We ran DFT (LDA) on RbPbBi [P6_3mc, hexagonal] and found that its volume is 39.1 Å³/atom.